DFT results

r2SCAN meta-GGA predicts that Se on O's site in β-Ga2O3 in C2/m (on the O site with 3 Ga neighbours at a mean 1.91 Å, net spin 0 μB at charge +4 and 1 μB at charge +3, in a metastable form at charge +4) (remark: it has rearranged away from the named sites; one charge is never the lowest (negative U); an unsure charge correction; the host also self-traps holes; from an extrapolated curve; such barriers missed their lab check, and real ones can be far lower) has a Marcus capture barrier (hole capture at charge +3) of 0.28 eV.
DD-r2SCAN gives Pd_Ga in CuAu-I ordered In0.5Ga0.5As (total magnetic moment 0 μB for q = +1 and 1 μB for q = 0) (remark: such barriers missed their lab check, and real ones can be far lower) a Marcus capture barrier (electron capture at charge +1) of 1.31 eV, a classical capture barrier from the configuration-coordinate curves (hole capture at charge 0) of 0.02 eV and a Marcus capture barrier (hole capture at charge 0) of 0.02 eV.